When orthorhombic Ta2FeCoNi4 (space group Cmmm) is calculated with PBEsol+SOC, the electronic DOS in a window of about ±0.2 eV centered on the Fermi energy is 0.920 states/eV per atom, the maximum local spin moment is 1.619 μ_B and the maximum absolute local orbital moment is 0.071 μ_B.
When 1T-platinum disulfide (+3.38% shear deformation between [1-100] and [0001]) is calculated with HSE06+D3, the ⟨dNN⟩ is 2.369 Å, the smallest first-neighbour distance of sulfur is 2.369 Å and the distance from S to its farthest first-shell neighbor is 2.373 Å.
When tetragonal CuAgHgSnS4 (space group I-4) (+2.25% biaxial strain parallel to (001)) is calculated with DFT (r2SCAN), the calculated VBM–CBM gap is 0.0 eV.
We ran r²SCAN+D3(BJ) on hexagonal LuHAt2 (space group P6_3/mmc) (under an applied pressure of 1 GPa) (remark: without LO-TO splitting) and found that its highest-frequency Γ mode without LO–TO splitting is 881 cm^-1.
When Cd2PbS2Se (space group P1) is calculated with hybrid DFT (HSE06), the calculated VBM–CBM gap is 1.7 eV.
We ran MACE-MPA-0 (machine-learned potential) on orthorhombic Sc4CuAgGa6 (space group Fmm2) and found that its volume is 18 Å³/atom.
When tetragonal Ba2HFI2 (space group P-4m2) is calculated with vdW-DF2, the formation energy per atom is -2.4 eV per atom.
We ran WC on tetragonal W3Fe5 (space group P4/mmm) (under an applied pressure of 3 GPa) and found that its electronic DOS in a window of about ±0.2 eV centered on the Fermi energy is 0.788 states/eV per atom, its spin polarisation near the Fermi level is 6.26 % and its maximum local spin moment is 1.998 μ_B.